DFT results

Crystal & Space group & Method & Remark & Result \\
\hline
BaAgCuSe2 & Cmme, orthorhombic & r2SCAN+rVV10 & has imaginary modes & frequency of the most unstable phonon mode -41 1/cm; ω_max 302 1/cm; ω_LO,max at Γ 302 1/cm \\
LaAgTa2O7 & I-4m2 & r²SCAN & has imaginary modes & frequency of the most unstable phonon mode -93 1/cm; ω_max 924 1/cm \\
AlTa7N8 & Fm-3m & r²SCAN & has imaginary modes & frequency of the most unstable phonon mode -160 1/cm; ω_max 640 1/cm \\
SrCa3Mn2O8 & P4mm & r2SCAN+U & has imaginary modes & frequency of the most unstable phonon mode -136 1/cm; ω_max 864 1/cm; ω_LO,max at Γ 787 1/cm \\
skutterudite NdOs4Sb12 & - & r²SCAN & has imaginary modes & frequency of the most unstable phonon mode -23 1/cm; ω_max 221 1/cm \\
CaIn2F8 & C2/m, monoclinic & r²SCAN & has imaginary modes & frequency of the most unstable phonon mode -83 1/cm; ω_max 529 1/cm; ω_LO,max at Γ 513 1/cm \\
Fe2O(SO4)2 & C2/m, monoclinic & r2SCAN+U & has imaginary modes & frequency of the most unstable phonon mode -18 1/cm; ω_max 1271 1/cm; ω_LO,max at Γ 1267 1/cm \\
barium disulfide (BaS2) & Immm, orthorhombic & r2SCAN+rVV10 & has imaginary modes & frequency of the most unstable phonon mode -11 1/cm; ω_max 489 1/cm \\
Mg3ReH7 & P63/mmc, hexagonal & r²SCAN & has imaginary modes & frequency of the most unstable phonon mode -119 1/cm; ω_max 1945 1/cm \\
MnSb2O6Te & C2/c, monoclinic & r2SCAN+U & has imaginary modes & frequency of the most unstable phonon mode -97 1/cm; ω_max 695 1/cm; ω_LO,max at Γ 694 1/cm \\
Bi2RuO6 & C2/m, monoclinic & r²SCAN & has imaginary modes & frequency of the most unstable phonon mode -60 1/cm \\
monoclinic caesium dihydrogen phosphate & P21/m, monoclinic & r²SCAN & has imaginary modes & frequency of the most unstable phonon mode -778 1/cm; ω_max 3053 1/cm; ω_LO,max at Γ 3043 1/cm \\
SrCu2F11 & I4/mcm, tetragonal & r²SCAN & has imaginary modes & frequency of the most unstable phonon mode -290 1/cm \\
AgCuCo2F8 & Cmmm, orthorhombic & r2SCAN+U & has imaginary modes & frequency of the most unstable phonon mode -57 1/cm \\
K2NaMoF6 & Fm-3m, cubic & r2SCAN+U & has imaginary modes & frequency of the most unstable phonon mode -76 1/cm; ω_max 564 1/cm; ω_LO,max at Γ 563 1/cm \\
ZnSnVF6 & P-31c & r2SCAN+U & has imaginary modes & frequency of the most unstable phonon mode -41 1/cm; ω_max 469 1/cm \\
TlSc(SO4)2 & P-3m1, trigonal & r²SCAN & has imaginary modes & frequency of the most unstable phonon mode -83 1/cm; ω_max 1283 1/cm \\
barium calcium tantalate (Ba3CaTa2O9) & P-3m1, trigonal & r²SCAN & has imaginary modes & frequency of the most unstable phonon mode -47 1/cm; ω_max 843 1/cm; ω_LO,max at Γ 836 1/cm \\
ScInS2 & R-3m & r²SCAN & has imaginary modes & frequency of the most unstable phonon mode -38 1/cm; ω_max 363 1/cm; ω_LO,max at Γ 363 1/cm \\
Ti2Sn(PO4)3 & R-3c, rhombohedral & r2SCAN+U & has imaginary modes & frequency of the most unstable phonon mode -296 1/cm \\
YTa3O9 & P21/m & r²SCAN & has imaginary modes & frequency of the most unstable phonon mode -37 1/cm; ω_max 966 1/cm \\
Sr3Ru2O7 & I4/mmm & r²SCAN & has imaginary modes & frequency of the most unstable phonon mode -121 1/cm \\
Ag2VF6 & P42/mnm, tetragonal & r2SCAN+U & has imaginary modes & frequency of the most unstable phonon mode -40 1/cm; ω_max 654 1/cm; ω_LO,max at Γ 654 1/cm \\
AuV3O9 & C2/c, monoclinic & r²SCAN & has imaginary modes & frequency of the most unstable phonon mode -40 1/cm; ω_max 1060 1/cm \\
Sn2WF8 & C2/m, monoclinic & r2SCAN+U+rVV10 & has imaginary modes & frequency of the most unstable phonon mode -531 1/cm; ω_max 614 1/cm \\
silicon(IV) oxide (SiO2) & Cmc21, orthorhombic & r²SCAN & has imaginary modes & frequency of the most unstable phonon mode -20 1/cm; ω_max 1270 1/cm; ω_LO,max at Γ 1270 1/cm \\
In2HfF6 & P-3m1 & r2SCAN+rVV10 & has imaginary modes & frequency of the most unstable phonon mode -24 1/cm; ω_max 632 1/cm \\
Gd3(SeO3)4F & P63mc, hexagonal & r²SCAN & has imaginary modes & frequency of the most unstable phonon mode -12 1/cm; ω_max 881 1/cm; ω_LO,max at Γ 881 1/cm \\
Sr6PN2F3 & C2/m & r²SCAN & has imaginary modes & frequency of the most unstable phonon mode -83 1/cm; ω_max 427 1/cm; ω_LO,max at Γ 426 1/cm \\
BaCaCoF6 & P-31c, trigonal & r2SCAN+U & has imaginary modes & frequency of the most unstable phonon mode -26 1/cm; ω_max 462 1/cm; ω_LO,max at Γ 462 1/cm \\
Sr2Ti3O8 & C2/m & r²SCAN & has imaginary modes & frequency of the most unstable phonon mode -30 1/cm; ω_max 743 1/cm; ω_LO,max at Γ 743 1/cm \\
Sr2CoWO6 & C2/m & r2SCAN+U & has imaginary modes & frequency of the most unstable phonon mode -50 1/cm; ω_max 843 1/cm \\